DFT results

BLYP gives Mn2NiMg3 (space group P4/mmm) (remark: doubtful: it includes the strain energy of another functional's geometry) an enthalpy of formation of 0.07 eV/atom.

r²SCAN gives UCoAs2 (space group P4/nmm) (remark: doubtful: it includes the strain energy of another functional's geometry) an enthalpy of formation of -0.65 eV/atom.

r²SCAN predicts that ordered CoGa0.8Al0.2 (space group P4/mmm) has an enthalpy of formation of -0.25 eV/atom.

HSE predicts that La2Ni4P3 (space group I-4m2) has an enthalpy of formation of -1.07 eV/atom.

GGA-PBEsol predicts that LiVPtZn (space group F-43m) has an enthalpy of formation of -0.38 eV/atom.

GGA-PBEsol gives SrNa2S2 (space group I4/mmm) an enthalpy of formation of -1.29 eV/atom.

r²SCAN gives Fe3AlB4 (space group Pmmm) (remark: doubtful: it includes the strain energy of another functional's geometry) an enthalpy of formation of -0.15 eV/atom.

LDA predicts that Fe2Ga (space group P-3m1) has an enthalpy of formation of -0.14 eV/atom.

HSE predicts that D022 NbAl3 has an enthalpy of formation of -0.53 eV/atom.

Experimentally, GaSe (phase not stated) has a formation enthalpy of -146.4 kJ/mol (298 K). LDA gives GaSe (space group P63/mmc) an enthalpy of formation of -0.32 eV/atom.

SevenNet-l3i5 (machine-learned potential) gives In7P4As3 (space group R3m) (R3m order with 14% unlike pairs) an enthalpy of formation of -0.22 eV/atom.

HSE gives Fe4CoNi15 (space group P4/mmm) (remark: doubtful: it includes the strain energy of another functional's geometry) an enthalpy of formation of -0.20 eV/atom.